## rhombohedral CsS3Cl [R3m, rhombohedral]
GGA-PBEsol results
remark: doubtful
conduction-band effective mass: 4.76 m0